Simulation summary

DD-RSH-CAM gives a N interstitial defect (N_i) in B-Ta2O5 (remark: this charge state isn't settled) a distance between N and its nearest neighbor O in the +3 charge state of 1.23 Å, a distance between N and its nearest neighbor O in the 0 charge state of 1.26 Å, a distance between N and its nearest neighbor O in the -1 charge state of 1.44 Å and a distance between N and its nearest neighbor Ta in the -3 charge state of 2.11 Å.